With DFT (PBEsol), we obtain for V2NSb (space group P63/mmc) a density of states within about 0.2 eV of the Fermi level of 1.125 states/eV per atom, a shear modulus (Hill average) of 30.73 GPa, a Young's modulus (Hill average) of 86.28 GPa, an elastic constant C11 of 198.1 GPa, an elastic constant C12 of 149.7 GPa and an elastic constant C13 of 93.70 GPa.